Calculated properties

[HSE06 hybrid DFT] alpha-quartz SiO2 (P3221), B on Si's site next to interstitial F, charge -1, spin 1/2, about C1 symmetry, nucleus: B with 3 O at 1.36 to 1.37 Å, part of the defect, 3.24 Å from the atom with the most spin (remark: in a test radical the isotropic part was over 25% off the all-electron value): smallest-magnitude principal value of the ¹¹B hyperfine tensor = -0.55 MHz, intermediate-magnitude principal value of the ¹¹B hyperfine tensor = -0.65 MHz, boron-11 HFC principal value (largest in magnitude) = 0.93 MHz, core spin-polarisation contribution to the ¹¹B Fermi contact term = 0.00 MHz
[r2SCAN-D4//PBE0-D3(BJ)] gas-phase reaction Si(iBu)4 → SiH(iBu)3 + Me2C=CH2 (remark: not checked against measurements): ΔH_rxn at 298 K = 105.0 kJ/mol
[r2SCAN+rVV10] Pca2₁ HfO2 with Ce on 12.5% of cation sites, the dopants filling neighbouring cation planes one after another along a, stress-free, Hf28Ce4O64 cell, single domain, axis 1 the long one and 3 along the polarization as counted from fluorite (remark: not checked against measurements): stiffness matrix element C44 = 93 GPa, stiffness matrix element C55 = 91 GPa, stiffness matrix element C66 = 127 GPa
[HISS] amorphous In-Ga-Zn-O (In:Ga:Zn = 1:4:1) (remark: a learned potential made the glass; larger cells give narrower gaps): calculated band gap counting localized tail states as band states = 3.92 eV
[PBEsol ΔSCF on r2SCAN geometries] alpha-calcium fluoride, point defect Y_{Ca}, charge +1, atom: F with 1 Y at 2.28 Å and 3 Ca at 2.41 to 2.42 Å, 2.3 Å from the defect (remark: such values missed their lab check, which had only other elements): F 1s core-level binding energy shift from the defect-free crystal = 0.94 eV
[r2SCAN+rVV10] unsupported 6-cation-layer (100) slab cleaved from ferroelectric o-ZrO2 (Pca21), polar axis c, with 1 × (O replaced by 2 F) on each face per 26 Å² cell (remark: not checked against measurements): bulk-normalized polar displacement at the slab center (component along the bulk polarization) = 94 %, abs. IP polar displacement, cations vs. anions, film center = 0.272 Å, magnitude of the cation off-centring relative to the anions, perpendicular to the surface, at the centre of the film = 0.000 Å
[optB88-vdW//rev-vdW-DF2] H2_ads + F_ads -> HF_ads + H_ads on TaSi2(10-12) (Si-terminated) (remark: the same calculation in rev-vdW-DF2 missed its lab check; DFT didn't follow the whole path): energy barrier measured from the isolated adsorbed reactants = 1.18 eV
[r2SCAN-D4//ωB97X-D3(BJ)] gas-phase dissociative ionization e⁻ + SiMe3I → SiMe3 + I⁺ + 2 e⁻ (remark: not checked against measurements): Eth (thermochemical, 0 K) = 13.80 eV
[r2SCAN + T-matrix and Boltzmann transport] hexagonal gallium nitride, point defect Ag_{Ga}, charge -2, no free-carrier scattering, 1e20 defects/cm³, 300 K, relaxation-time approximation (remark: this method missed its lab check on dopants that give free carriers; the defect's scattering is probably a little low): 50% accumulation frequency of the lattice thermal conductivity = 2.3 THz, phonon mean free path Λ corresponding to a normalized cumulative thermal conductivity of 50% = 240 nm
[DD-r2SCAN] CuAu-I ordered InGaAs2 (P-4m2), Ga on As's site, net spin 0 μB at charge 0 and 1 μB at charge -1 (remark: from an extrapolated curve; such barriers missed their lab check, and real ones can be far lower): classical barrier to hole trapping by the defect in charge state -1, from configuration-coordinate curves = 0.23 eV
[r2SCAN+rVV10//rev-vdW-DF2] Al(CH3)2Cp adsorbed on Al/Rh-terminated RhAl(110) (remark: the same calculation in rev-vdW-DF2 missed its lab check): formation energy (against Al(CH3)2Cp(g)) = -2.82 eV, formation energy with Al(s), CH4(g) and H2(g) as reference states = 5.06 eV
[r2SCAN+rVV10] Si(100)-(2×1):H with one H per dimer atom, etch step (*Si)2(*SiH)SiBr + HCl(g) → (*Si)2SiBrCl + *SiH2 (HCl breaking the Si-Si dimer bond), 1.18 nm² cell (remark: its k-points omit Γ, so the gap may be too wide): highest occupied orbital energy of the initial slab on the absolute vacuum scale = -5.45 eV, lowest unoccupied level of the slab relative to the vacuum level before reaction = -3.78 eV, highest occupied eigenvalue of the reacted slab, referenced to the vacuum level, with no gas-phase products present = -5.43 eV, slab LUMO energy vs. vacuum after reaction, with any gas-phase product removed = -3.70 eV
[r2SCAN meta-GGA] am-InGaZnO4, O atom (bonded to 2 In and 1 Zn; 2.86 Å from the defect) at interstitial H (charge +1; as a hydroxyl; nearest metals Ga at 2.4 Å, In at 2.6 Å, Ga at 2.8 Å, Ga at 2.9 Å and Zn at 3.0 Å) (remark: not checked against measurements; a learned potential made the glass; includes a lasting rearrangement of the glass; without the cell's charged background, about 0.2 eV higher per unit of positive charge; with the core hole its sign may differ): O 1s binding energy shift in the initial-state approximation, relative to the O mean in the pristine film = -0.42 eV, O 1s BE shift (initial state only, same atom, defective minus pristine) = 0.13 eV
[PBEsol ΔSCF on r2SCAN+rVV10 geometries] bare (111)-oriented iridium surface, surface Ir atom (bonded to 9 Ir, and to C of the adsorbate; 0.1 Å above the adsorbate-free surface's top heavy atom) beside intact adsorbed CF3, coverage 0.98 per nm² (remark: its lab check passed, but had no case like this): Ir 4f7/2 core-level binding energy (CLBE, Fermi-level reference, aligned to one measured peak) = 60.57 eV, Ir 4f7/2 core-level shift with respect to the substrate line = -0.24 eV
[rev-vdW-DF2] Pt in place of one Al atom 2.4 Å below the Al(111) surface (remark: this method missed its lab check on pure metals): E_f(Pt_Al) with respect to solid Pt and Al = -1.76 eV
[DD-r2SCAN] HfSiO4 (I41/amd), interstitial H, in its lowest form at each charge (remark: not checked against measurements): lowest diagonal component of the elastic dipole tensor in its principal axes, for charge state +1 and a Fermi level at the valence band edge (positive if it swells the crystal) = -0.4 eV, intermediate principal double-force moment of the defect (elastic dipole, positive = expansive), charge +1, Fermi level at the top of the valence band = 2.5 eV, highest principal component of the elastic dipole tensor, P_max (charge state +1, Fermi level at the valence band maximum, positive for expansion of the host) = 6.1 eV
[rev-vdW-DF2] Ti(C2H4)(CH3)Cl2 adsorbed on Al-terminated γ-TiAl(110): net atoms-in-molecules (AIM) charge of the adsorbate = -2.36 e, adsorption-induced work function change at a coverage of one adsorbate per 1.37 nm² = 0.05 eV, upper end of the adsorbate's harmonic vibrational spectrum = 3010 1/cm
[scalar-relativistic r2SCAN] strontium–thallium neutral-atom pair in isolation, lowest electronic state found, the interaction energy over the bare nuclei's repulsion (remark: not checked against measurements): V(r)/[Z₁Z₂e²/(4πε₀r)] at a separation of 0.35 Å = 0.0824, V(r)/[Z₁Z₂e²/(4πε₀r)] at a separation of 0.4 Å = 0.0650, V(r)/[Z₁Z₂e²/(4πε₀r)] at a separation of 0.45 Å = 0.0514, V(r)/[Z₁Z₂e²/(4πε₀r)] at a separation of 0.5 Å = 0.0407, V(r)/[Z₁Z₂e²/(4πε₀r)] at a separation of 0.6 Å = 0.0267, V(r)/[Z₁Z₂e²/(4πε₀r)] at a separation of 0.7 Å = 0.0183
[HSE06 ΔSCF on r2SCAN+rVV10 geometries] clean monoclinic HfO2(001) slab, surface Hf atom (bonded to 5 O, and to O of the adsorbate; 0.9 Å below the adsorbate-free surface's top heavy atom) beside intact adsorbed EtOH, coverage 0.95 per nm² (remark: its lab check passed, but had no case like this; the surface is metastable, as it has a lower form; its calibration, in a metal, may not carry over; at best metastable, as a reacted form is lower; less sure for a transition metal in a compound): Hf 4f7/2 binding energy (referenced to the vacuum level of the adsorbate-free surface, calibrated to one measured line) = 22.23 eV
[HISS] interstitial H near the interface of amorphous Al2O3 on amorphous InGa3Zn2O8, 0.6 Å into the amorphous InGa3Zn2O8 from interface 1, bonded to 1 O at charge +1, bonded to 1 Zn at charge -1 (remark: one site in one model; shallow levels aren't counted; its depth differs with its charge): q for E_VBM ≤ EF ≤ E_CBM in a-InGa3Zn2O8 = 1 e
[harmonic transition-state theory on optB88-vdW//rev-vdW-DF2] elementary step IrF6* → IrF5* + F* at the Al/Ir-terminated (110) surface of IrAl (remark: the same calculation in rev-vdW-DF2 missed its lab check on barriers; the surface itself rearranges; it probably has a faster way to split): log10(kf/s⁻¹) at 200 °C = 12.5, log10(kf/s⁻¹) at 300 °C = 12.5, log10(kf/s⁻¹) at 400 °C = 12.6, base-10 logarithm of the per-site reverse rate constant in s⁻¹ at 300 °C and unit coverages = -6.3, log10 of the reaction probability per gas-surface collision at 300 °C = 0.0
[r2SCAN+rVV10//rev-vdW-DF2] adsorbed MoF4 on silicon-terminated MoSi2(10-11) (hexagonal polymorph) (remark: the same calculation in rev-vdW-DF2 missed its lab check; the surface itself rearranges): E_ads (negative if bound) = -2.82 eV, formation energy with Mo(s), HF(g) and H2(g) as reference states = -2.83 eV
[HSE06 on r2SCAN geometries] amorphous In-Ga-Zn-O (In:Ga:Zn = 1:1:4), Ga atom (bonded to 4 O; 2.74 Å from the defect) at an O vacancy (charge +2; the missing O was bonded to 1 In, 1 Ga and 1 Zn; nearest metals In at 2.3 Å, Zn at 2.5 Å, Ga at 2.7 Å, In at 3.4 Å and In at 3.5 Å) (remark: such values missed their lab check; a learned potential made the glass): C_Q(⁷¹Ga) = -20.7 MHz
[PBE0-D3(BJ)//ωB97X-D3(BJ)] gaseous MnI(CO)5, name: pentacarbonyliodomanganese (remark: not checked against measurements): adiabatic electron affinity = 1.76 eV
[optB88-vdW//rev-vdW-DF2] BH3 on acac-precovered Ru(0001) (2.5 acac/nm²), 1.59 nm² cell, acac: acetylacetonate (remark: the same calculation in rev-vdW-DF2 missed its lab check on clean surfaces): E_ads (negative if bound) = -2.69 eV
[optB88-vdW//rev-vdW-DF2] reaction chain-C6* → 2 CCC* on Si-terminated tetragonal WSi2(112), chain-C6: a chain of bare carbon atoms (remark: not checked against measurements; the surface itself rearranges): reaction energy with each species adsorbed separately = 0.52 eV
[ωB97M-V//ωB97X-D3(BJ)] gas-phase dissociative electron attachment e⁻ + Ga(hfac) → Ga + hfac⁻, hfac: hexafluoroacetylacetonato (remark: not checked against measurements): Eth (thermochemical, 0 K) = 0.58 eV
[r2SCAN+rVV10] polar orthorhombic (Pca21) HfO2 with Zr on 50% of the cation sites, stress-free, one quasi-random Hf16Zr16O64 cell: average QTAIM atomic charge of Zr = 2.69 e, average QTAIM atomic charge of Hf = 2.73 e, average QTAIM atomic charge of O = -1.36 e
[a collision-limit estimate on r2SCAN-D4//PBE0-D3(BJ)] gas-phase reaction Lu(NMe2)3 → Lu(NMe2)2 + NMe2 (remark: not checked against measurements): log₁₀ of the upper-bound high-pressure-limit rate coefficient in s⁻¹ at 200 °C = -14.8, log₁₀ of the upper-bound high-pressure-limit rate coefficient in s⁻¹ at 300 °C = -8.8, log₁₀ of the upper-bound high-pressure-limit rate coefficient in s⁻¹ at 400 °C = -4.6
[rev-vdW-DF2] the reaction iPr-amd* + H2O* → HiPr-amd* + OH* on Co(0001), HiPr-amd: N,N'-diisopropylacetamidine, iPr-amd: N,N'-diisopropylacetamidinate (remark: not checked against measurements): reaction energy with each species adsorbed separately = -0.31 eV
[r2SCAN ΔSCF] amorphous In-Ga-Zn oxide (In:Ga:Zn = 10:1:1), In atom (with a share of the trapped electrons; neighbours O at 2.03, 2.15, 2.16 and 2.29 Å; nearest metal In at 3.01 Å; 1.93 Å from the defect) at an O vacancy (charge 0; the missing O was bonded to 4 In; nearest metals In at 1.9 Å, In at 2.1 Å, In at 2.3 Å, In at 2.3 Å and In at 3.4 Å) (remark: not checked against measurements; a learned potential made the glass): XPS chemical shift ΔEb of the In 3d level relative to its mean in the defect-free film = -0.35 eV
[r2SCAN meta-GGA] intergranular self-diffusion in fcc rhodium along the (221)[1-10] symmetric tilt boundary (Σ = 9) (remark: this method missed its lab check): Em(V_Rh) along [1-10] = 0.76 eV, Em(V_Rh) along [11-4] = 0.76 eV, diffusion barrier of the Rh self-interstitial along [1-10] = 0.93 eV, diffusion barrier of the Rh self-interstitial along [11-4] = 1.16 eV